PBEsol gives Hf3TiGa4Sb4 (I4mm) a volume per atom of 20 Å^3/atom.

PET-OMAD-S (machine-learned potential) predicts that intermetallic BaPtZn<sub>3</sub> (I4mm) has a compression modulus of 61 GPa.

PBEsol gives the lead cadmium sulfide Pb<sub>3</sub>CdS<sub>4</sub> (R-3m) a lowest zone-center optical phonon frequency (negative if imaginary) of 41.35 1/cm.

PBEsol predicts that the titanium telluride Ti<sub>3</sub>Te (Pm-3m) has a theoretical band gap E<sub>g</sub> of 0.0 eV.

PBEsol gives the lithium rhenium oxide LiReO<sub>4</sub> (I-4) a formation energy per atom of -1.8 eV atom⁻¹. In experiments on LiReO4 (phase not stated), the formation enthalpy is -253.4 kcal/mol, or -1.831 eV/atom (298 K).

r2SCAN+D3(BJ) predicts that PtS<sub>2</sub>SnTe<sub>2</sub> (P2/m) (uniaxial strain ε = -1.2% along [100]) (remark: without LO-TO splitting) has a maximum zone-center phonon frequency (no LO-TO splitting) of 314 1/cm.

N12 predicts that CuPtAl2 (Cmmm) (on the lattice of IrPtAl2) has an electronic density of states near the Fermi level (within about 0.2 eV) of 0.256 states/eV per atom and an average Fermi velocity of 8.508 10⁵ m/s.

PBEsol+SOC gives LaEuPo2 (P4/mmm) an electronic density of states near the Fermi level (within about 0.2 eV) of 0.677 states/eV per atom, a maximum site-projected spin moment of 6.586 Bohr magnetons and a largest single-atom μ<sub>orb</sub> (magnitude) of 0.141 Bohr magnetons.

r²SCAN gives Al<sub>3</sub>BGaP<sub>5</sub> (R3m) an a-axis length of 3.750 Å, a lattice constant c of 46.23 Å, a mass per unit volume of 2.799 g/cc, an average nearest-neighbor distance of 2.245 Å, a shortest P–X distance (X in the first shell) of 1.958 Å and a largest P–ligand distance in the first coordination shell of 2.372 Å.

PBEsol predicts that Al<sub>2</sub>In<sub>3</sub>NSb<sub>4</sub> (R3m) has a volume per atom of 28 Å^3/atom.

PBEsol gives intermetallic Ru<sub>2</sub>AlSn (P4/mmm) a volume per atom of 15 Å^3/atom.

rVV10 gives the hafnium platinum sulfide HfPt<sub>2</sub>S<sub>6</sub> (R-3) (remark: without LO-TO splitting) a maximum zone-center phonon frequency (no LO-TO splitting) of 325 1/cm.

PBEsol predicts that intermetallic MnFe<sub>2</sub>Pd<sub>3</sub> (P4/mmm) (remark: not the ground state; without LO-TO splitting) has a maximum zone-center phonon frequency (no LO-TO splitting) of 250 1/cm.

PET-MAD-S 1.6 (machine-learned potential) gives the vanadium tantalum germanide VTaGe<sub>4</sub> (P-1) a volume per atom of 15 Å^3/atom.

DD-r2SCANH predicts that the lithium thallium iodide LiTlI<sub>2</sub> (Cmcm) has a theoretical min. direct gap of 4.646 eV.

HSE06 gives the strontium gold bismuth oxide Sr<sub>2</sub>AuBiO<sub>6</sub> (C2/m) a theoretical min. direct gap of 3.086 eV.